DFT results

formula & system & functional & remark & result \\
\hline
W(110) (clean surface) & reaction Hf(NEtMe)4 → C12H31HfN4* + H* (by C-H scission; Hf(NEtMe)4 = tetrakis(ethylmethylamido)hafnium) at a full inhibitor layer of trimethoxy(propyl)silane (bound by Si(nPr)(OMe)3 → SiC5H13O2* + CH2O* + ½ H2; 2.0 per nm²), 1.48 nm² cell & rev-vdW-DF2//r²SCAN+rVV10 & not checked against measurements; an unconfirmed saddle; the inhibitors move aside, over an unknown barrier & transition-state energy (relative to the separated reactants) 0.77 eV; activation barrier (from the adsorbed state) 1.63 eV; shift of the transition-state energy by the inhibitor (inhibited less uninhibited surface, each at its best site) 3.59 eV \\
amorphous Al2O3 with 7.2 OH/nm² & reaction O-[C3H9Si]* + MoO2Cl2 → O-MoOCl2(O[C3H9Si])* at a full inhibitor layer of (diethylamino)trimethylsilane (bound by SiMe3(NEt2) + H* → SiC3H9* + C4H11N; 2.7 per nm²), 1.11 nm² cell & rev-vdW-DF2//r²SCAN+rVV10 & not checked against measurements; one patch of a glass that a learned potential made; the slab has a lower form & transition-state energy (relative to the separated reactants) 0.92 eV; activation barrier (from the adsorbed state) 1.30 eV; reaction energy (from the separated reactants to the adsorbed products) -0.34 eV \\
Ru(0001) (clean surface) & reaction TiCl4 → TiCl3* + Cl* at a full inhibitor layer of aniline (bound by aniline → C6H6N* + ½ H2; 1.9 per nm²), less one molecule per cell,, 1.57 nm² cell & optB88-vdW//r²SCAN+rVV10 & not checked against measurements; from a constrained structure, not a true saddle; other bonds change too & transition-state energy (relative to the separated reactants) -2.87 eV; shift of the transition-state energy by the inhibitor (inhibited less uninhibited surface, each at its best site) -0.20 eV \\
amorphous Si3N4 with 4.3 NH2 and 4.3 NH per nm² & reaction [C4H10O3Si]H* + MoO2Cl2 → [C4H10O3Si]MoO2Cl* + HCl at a full inhibitor layer of butyltrihydroxysilane (bound by Si(nBu)(OH)3 + NH2* → SiC4H11O3* + NH3; 3.4 per nm²), less one molecule per cell,, 1.16 nm² cell & r²SCAN+rVV10 & not checked against measurements; its edge-sharing tetrahedra may be unusually reactive; one patch of a glass that a learned potential made; the reference layer relaxed to a lower form; the slab has a lower form & transition-state energy (relative to the separated reactants) -0.19 eV; activation barrier (from the adsorbed state) 1.11 eV; reaction energy (from the separated reactants to the adsorbed products) -0.37 eV; reaction energy (from the separated reactants to the separated products) -0.26 eV \\
amorphous SiO2 with 4.1 OH/nm² & reaction O-H* + HfCp2Me2 → O-Hf(C5H5)2Me* + CH4 (HfCp2Me2 = bis(cyclopentadienyl)dimethylhafnium) at a full inhibitor layer of butylphosphonic acid (bound by BuPO3H2 + OH* → PC4H10O3* + H2O; 3.4 per nm²), less one molecule per cell,, 1.45 nm² cell & optB88-vdW//r²SCAN+rVV10 & not checked against measurements; a higher saddle may lie on the way; one patch of a glass that a learned potential made; the slab has a lower form & transition-state energy (relative to the separated reactants) -0.34 eV; activation barrier (from the adsorbed state) 0.80 eV; shift of the transition-state energy by the inhibitor (inhibited less uninhibited surface, each at its best site) 0.72 eV \\
amorphous HfO2 with 6.7 OH/nm² & reaction O-H* + Hf(NEtMe)4 → O-Hf(NEtMe)3* + HNEtMe (Hf(NEtMe)4 = tetrakis(ethylmethylamido)hafnium) at a full inhibitor layer of trimethoxy(propyl)silane (bound by Si(nPr)(OMe)3 + H* → SiC5H13O2* + CH4O; 2.5 per nm²), 1.19 nm² cell & r²SCAN+rVV10 & not checked against measurements; from a constrained structure, not a true saddle; one patch of a glass that a learned potential made & transition-state energy (relative to the separated reactants) 2.99 eV; activation barrier (from the adsorbed state) 3.74 eV; shift of the transition-state energy by the inhibitor (inhibited less uninhibited surface, each at its best site) 5.15 eV \\
Cu(111) (clean surface) & reaction [C4H9S]* + RuCp2 → C5H5* + [C4H9S]Ru(C5H5) (RuCp2 = bis(cyclopentadienyl)ruthenium) at a full inhibitor layer of butanethiol (bound by BuSH → C4H9S* + ½ H2; 6.1 per nm²), 1.48 nm² cell & optB88-vdW//r²SCAN+rVV10 & not checked against measurements; a surface atom is drawn up, over an unknown barrier; an inhibitor lifts off the surface, over an unknown barrier; from a constrained structure, not a true saddle; its electronic state is in doubt & transition-state energy (relative to the separated reactants) 4.40 eV; activation barrier (from the adsorbed state) 4.93 eV \\
model native oxide of W: a-WO3, 4.1 OH nm⁻² & reaction O-H* + Ru(tmm)(CO)3 → O-Ru(CO)3(tmm·H)* (Ru(tmm)(CO)3 = tricarbonyl(trimethylenemethane)ruthenium) at a full inhibitor layer of butylphosphonic acid (bound by BuPO3H2 + OH* → PC4H10O3* + H2O; 1.4 per nm²), 1.46 nm² cell & optB88-vdW//r²SCAN+rVV10 & not checked against measurements; one patch of a glass that a learned potential made & transition-state energy (relative to the separated reactants) -0.19 eV; activation barrier (from the adsorbed state) 0.77 eV; shift of the transition-state energy by the inhibitor (inhibited less uninhibited surface, each at its best site) -0.31 eV; reaction energy (from the separated reactants to the adsorbed products) -1.15 eV \\
bare Mo(110) & reaction Ru(EtCp)2 → C14H17Ru* + H* (by C-H scission; Ru(EtCp)2 = bis(ethylcyclopentadienyl)ruthenium) at a full inhibitor layer of butanal (bound by butanal → C4H7O* + ½ H2; 5.9 per nm²), 1.54 nm² cell & rev-vdW-DF2//r²SCAN+rVV10 & not checked against measurements; a higher saddle may lie on the way; the inhibitors move aside, over an unknown barrier & transition-state energy (relative to the separated reactants) 2.67 eV; activation barrier (from the adsorbed state) 3.20 eV; shift of the transition-state energy by the inhibitor (inhibited less uninhibited surface, each at its best site) 5.36 eV \\
Pt(111) (clean surface) & reaction [C5H14NSi]* + MoO2Cl2 → Cl* + [C5H14NSi]MoO2Cl* at a full inhibitor layer of (dimethylamino)trimethylsilane (bound by SiMe3(NMe2) → SiC5H14N* + ½ H2; 1.8 per nm²), 1.67 nm² cell & optB88-vdW//r²SCAN+rVV10 & not checked against measurements; the top may be a constrained point on the way into the layer & transition-state energy (relative to the separated reactants) -0.27 eV \\
TiN (100), bare & reaction [C6H6N]* + Mo(NtBu)2(NMe2)2 → NMe2* + [C6H6N]Mo(NtBu)2(NMe2) (Mo(NtBu)2(NMe2)2 = bis(tert-butylimido)bis(dimethylamido)molybdenum) at a full inhibitor layer of aniline (bound by aniline → C6H6N* + ½ H2; 4.5 per nm²), 1.78 nm² cell & optB88-vdW//r²SCAN+rVV10 & not checked against measurements; from a constrained structure, not a true saddle & transition-state energy (relative to the separated reactants) 5.15 eV \\